With DFT-PBEsol, we obtain for AlBaBO₃F₂ (P6₃/m) (under 8 GPa) (remark: doubtful) a hole conductivity effective mass (directional harmonic mean) of 5.070 m_e.

With DFT (r2SCAN), we obtain for Cu₂SiSe₃ (P2₁/c) (under biaxial strain of +0.75% in the (001) plane) a hole conductivity effective mass (directional harmonic mean) of 1.201 m_e.

With r2SCAN+D4, we obtain for C4H10N12O8 (C2/c) (at 1.5 GPa) (remark: doubtful: the k-points may have missed a band edge, or a crossing of bands) a hole conductivity effective mass (directional harmonic mean) of 2.192 m_e.

Calculations on Cu5InF8 (C2/m) with DFT-PBEsol (remark: doubtful: it relaxed to a cell whose proportions differ from the given one's by over 8%) yield a hole conductivity effective mass (directional harmonic mean) of 5.482 m_e.

Calculations on SnS2 (Fd-3m) (+3.6% shear strain between [001] and [110]) with DFT (r2SCAN) yield a hole conductivity effective mass (directional harmonic mean) of 0.844 m_e, a ΔE vs. the undeformed cell of 3.713 meV atom⁻¹ and a τ_shear of 1.395 GPa.

With TASK, we obtain for PtCaO₃ (P6₃22) (remark: doubtful) a hole conductivity effective mass (directional harmonic mean) of 2.396 m_e.

Calculations on Ga₅P₃As₂ (C2) ((010) in-plane biaxial strain of -3%, no out-of-plane cell relaxation) with DFT (r2SCAN) yield a hole conductivity effective mass (directional harmonic mean) of 0.209 m_e, a ΔE vs. the undeformed cell of 24.07 meV atom⁻¹ and a mean biaxial stress (tension positive) of -6.394 GPa.

Calculations on BaTeH₆ (C2) with DFT (r2SCAN) (remark: doubtful) yield a hole conductivity effective mass (directional harmonic mean) of 1.180 m_e.

With WC, we obtain for GaNaCs₂Br₆ (Fm3̄m) (in the Cs₂NaInBr₆ lattice) (remark: doubtful) a hole conductivity effective mass (directional harmonic mean) of 1.330 m_e.

With DFT-PBEsol, we obtain for MgGeF₆ (P3̄1c) (remark: doubtful) a hole conductivity effective mass (directional harmonic mean) of 7.402 m_e.

Calculations on CrW₃O₁₂ (Cm) (under 20 GPa) with DFT-PBEsol (remark: doubtful) yield a hole conductivity effective mass (directional harmonic mean) of 1.554 m_e.

With SCAN, we obtain for wurtzite GaP (P6₃mc) (+2.25% [11̄00]/[112̄0] shear strain) a hole conductivity effective mass (directional harmonic mean) of 0.277 m_e, a ΔE vs. the undeformed cell of 1.795 meV atom⁻¹ and a τ_shear of 1.282 GPa. In the lab, unstrained GaP (F-43m) shows a hole mass of 0.5 m_e (mean value).

With GLLB-SC, we obtain for POF (P2₁) (under uniaxial strain of +3.6% in the [001] direction) (remark: doubtful: the cell may not be fully relaxed) a hole conductivity effective mass (directional harmonic mean) of 1.479 m_e.

With r2SCAN+D4, we obtain for C₂H₈N₂ (P2₁/c) (under 2 GPa) (remark: doubtful) a hole conductivity effective mass (directional harmonic mean) of 1.097 m_e.

Calculations on Al₃CuP₂Se₂ (P4̄m2) with SCAN+rVV10 yield a hole conductivity effective mass (directional harmonic mean) of 0.640 m_e.

Calculations on HfO₂ (Pbcn) with MS-PBEl (remark: doubtful) yield a hole conductivity effective mass (directional harmonic mean) of 3.473 m_e.

Calculations on BiAlO₃ (C2/m) with DFT-PBEsol (remark: doubtful: two programs disagree under PBEsol) yield a hole conductivity effective mass (directional harmonic mean) of 1.841 m_e.

With DFT-PBEsol, we obtain for Zn₃Be₃Se₄Te₂ (P3m1) a hole conductivity effective mass (directional harmonic mean) of 0.294 m_e.

Calculations on CsCl-type TlBr (Pm-3m) with GLLB-SC yield a hole conductivity effective mass (directional harmonic mean) of 0.485 m_e. Experiment gives TlBr (Pm-3m) a hole mass of 0.7 m_e (cubic, polaron).

Calculations on α-cristobalite GeO₂ (under uniaxial strain of -2.4% in the [110] direction) with DFT-PBEsol (remark: doubtful) yield a hole conductivity effective mass (directional harmonic mean) of 2.687 m_e.

With GLLB-SC, we obtain for PbCl2-type CdF₂ (under biaxial strain of +3% in the (010) plane) (remark: doubtful) a hole conductivity effective mass (directional harmonic mean) of 3.760 m_e.

Calculations on Al₂Ga₃P₄As (R3m) (under biaxial strain of +1% in the (0001) plane) with MS1 yield a hole conductivity effective mass (directional harmonic mean) of 0.257 m_e, a ΔE vs. the undeformed cell of 2.526 meV atom⁻¹ and a mean biaxial stress (tension positive) of 1.904 GPa.

Calculations on Cd₄Pb₂Se₃Te₃ (Cm) (under 1.5 GPa) with PBEsol+D3(BJ) yield a hole conductivity effective mass (directional harmonic mean) of 0.646 m_e.

With DFT (LDA), we obtain for SrTaH7 (P21/m) a hole conductivity effective mass (directional harmonic mean) of 1.141 m_e.